DFT results

hybrid DFT (HSE06) gives Ga12FeMn (Amm2) a D(E) averaged from about 0.4 eV below to about 0.4 eV above EF of 0.235 states/eV per atom.
hybrid DFT (HSE06) gives tellurium incorporated on the phosphorus sublattice in W3P (C2) (1 of 8 replaced) an energy of substitution of 4.73 eV.
DFT (r2SCAN) predicts that a neutral magnesium vacancy (site 2 of 2) in MoMg3N4 (C2/m) (48 atoms/cell) (remark: doubtful: the moment doesn't fit the electron count, so bands are partly filled on this k-mesh) has a M_tot per cell of 1.814 μB and a maximum atom-resolved spin moment of 0.343 μB.
DFT (r2SCAN) predicts that a nanosheet of GaInSTe (remark: doubtful) has a valence band maximum below the vacuum level of 5.32 eV.
DFT (r2SCAN) predicts that CoBa2N2(001) surface (I4/mmm) (12.7 Å thick layer) has a D(E) averaged from about 0.2 eV below to about 0.2 eV above EF of 0.197 states/eV per atom, a spin polarisation near the Fermi level of 71.28 % and a maximum atom-resolved spin moment of 2.137 μB.
BEEF-vdW predicts that a (110)-oriented film of LaMg8 (~14 Å thick ({100} of the parent cubic lattice)) has a work function of 3.57 eV.
SG4 predicts that BiAgCs2Cl6(100) surface (I4/m) (15.1 Å thick layer) has a computed band gap of 1.74 eV. In experiments on bulk BiAgCs2Cl6 (elpasolite (double perovskite), Fm-3m), the band gap is 2.77 eV (powder, indirect).
hybrid DFT (HSE06) gives Ge4Te3Se (R-3m) a computed band gap of 0.28 eV.
DFT (r2SCAN) gives a neutral zirconium antisite on the molybdenum site (site 3 of 3) in Mo3TiZr2N6 (P312) (36-atom cell, chemical potentials of the pure elements) an E_form of -1.09 eV.
hybrid DFT (HSE06) gives the (010) surface of BiInSe3 (Pnma) (4.1 Å film) an EA of 4.08 eV.
vdW-DF3-opt1 predicts that NiIr2(001) surface (I4/mmm) (10.8 Å thick layer) has a D(E) averaged from about 0.2 eV below to about 0.2 eV above EF of 1.623 states/eV per atom.
hybrid DFT (HSE06) predicts that a neutral strontium vacancy (site 1 of 5) in Ca3Sr5Si4 (Pm) (24-atom cell, chemical potentials of the pure elements) (remark: doubtful: it includes the strain energy of another functional's geometry) has an E_form of 3.14 eV.
MACE-MPA-0 (machine-learned potential) gives Ru5TiSi4(110) surface (P4/mmm) (6.2 Å thick layer) a surface energy γ of 1.92 J/m2.
DFT-PBEsol gives a neutral gold vacancy (10-fold site) in AlAu2 (Cmc2_1) (36 atoms/cell) a D(E) averaged from about 0.4 eV below to about 0.4 eV above EF of 0.300 states/eV per atom.
DFT (r2SCAN) predicts that a neutral zinc vacancy (5-fold site) in GaZn3Sr (I4mm) (25-atom cell, chemical potentials of the pure elements) has an E_form of 1.05 eV.
DFT-PBEsol gives cobalt incorporated on the ruthenium sublattice in WC-type RuB (1 of 18 replaced) an energy of substitution of 0.77 eV.